We ran HSE06 hybrid DFT on a V_Al-Hf_Al pair in alpha-aluminium oxide (charge -1, spin 1/2, about C1 symmetry, nucleus: O with 3 Al at 1.87 to 1.99 Å, with the most spin) and found that its site-projected net spin of p character (PAW sphere) is 0.656 electrons.
When Hg on Ge's site in rutile GeO2 in P42/mnm (charge +1, spin 1/2, about D2h symmetry, nucleus: O with 3 Ge at 1.86 to 1.89 Å, 4.38 Å from the atom with the most spin, mean of 2 alike) is calculated with HSE06 hybrid DFT, the site-projected net spin of p character (PAW sphere) is 0.035 electrons.
We ran HSE06 hybrid DFT on a Na_Mg-Li_Mg pair in rock-salt magnesium monoxide (charge 0, spin 1, about C2v symmetry, nucleus: O with 4 Mg at 2.03 to 2.15 Å and 1 Na at 2.27 Å, with the most spin, mean of 2 alike) (remark: HSE06, which gave the structure, may spread the hole too far) and found that its site-projected net spin of p character (PAW sphere) is 0.581 electrons.
We ran HSE06 hybrid DFT on a V_O-Al_Zr pair in monoclinic zirconium oxide (charge 0, spin 1/2, on the O site with 3 Zr at a mean 2.09 Å, about C1 symmetry, nucleus: O with 1 Al at 1.85 Å and 2 Zr at 2.05 to 2.17 Å, 4.1 Å from the atom with the most spin) and found that its site-projected net spin of p character (PAW sphere) is 0.005 electrons.
We ran HSE06 hybrid DFT on Fe on Ga's site next to Si on Ga's site in beta-Ga2O3 in C2/m (charge +1, spin 5/2, on the Ga site with 4 O at a mean 1.84 Å and the Ga site with 6 O at a mean 2.00 Å, about Cs symmetry, nucleus: O with 1 Si at 1.65 Å and 1 Fe at 2.10 Å, 2.1 Å from the atom with the most spin) and found that its site-projected net spin of p character (PAW sphere) is 0.050 electrons.
When P on Si's site in ZrSiO4 in I41/amd (charge 0, spin 1/2, about Cs symmetry, nucleus: O with 1 P at 1.52 Å and 2 Zr at 2.28 to 2.31 Å, 2.28 Å from the atom with the most spin) is calculated with HSE06 hybrid DFT (remark: this charge is never the stable one), the site-projected net spin of p character (PAW sphere) is -0.002 electrons.
When a Co_Ti center in rutile (titanium(IV) oxide) (charge +1, spin 1, about C1 symmetry, nucleus: O with 1 Co at 1.81 Å and 2 Ti at 2.21 to 2.23 Å, with the most spin, mean of 2 alike) is calculated with HSE06 hybrid DFT (remark: this charge is never the stable one), the site-projected net spin of p character (PAW sphere) is 0.652 electrons.
We ran HSE06 hybrid DFT on a Be_Ga-B_Ga pair in wurtzite gallium mononitride in P6₃mc (charge 0, spin 1/2, about Cs symmetry, nucleus: N with 1 B at 1.60 Å and 2 Ga at 2.01 Å, with the most spin) and found that its site-projected net spin of p character (PAW sphere) is 0.529 electrons.